Task: estimate the N12 result for Sc2Cu2S2TeSe in Cm, monoclinic.
Answer: energy of mixing ΔE_mix (reference states: ScCuSSe and ScCuSTe, both in space group C2/m) 10.76 meV atom⁻¹